clean Cu(111) surface, surface Cu atom (bonded to 9 Cu, and to O of the adsorbate; 0.1 Å above the adsorbate-free surface's top heavy atom) beside intact adsorbed benzaldehyde, adsorbed at an areal density of 1.14/nm² / r²SCAN+rVV10 / smallest bonded Cu–Cu distance: 2.46 Å / d_max(Cu–Cu): 2.59 Å / copper–oxygen bond distance to the adsorbate: 2.03 Å